LDA run on trigonal NbLiO3 (11-20) surface, 5.1 Å thick layer finished: γ_surf = 1.2 J/m^2
SevenNet-0 (machine-learned potential) run on Fe3Si (111) surface in No. 221, 4.1 Å thick layer finished: γ_surf = 1.8 J/m^2
GGA-PBE run on W3GeSi5 in Imm2, (010) surface, 14.6 Å film finished: γ_surf = 2.7 J/m^2
PET-OMat-S (machine-learned potential) run on WSiC2 (11-20) surface in No. 156, 6.2 Å thick layer finished: γ_surf = 1.8 J/m^2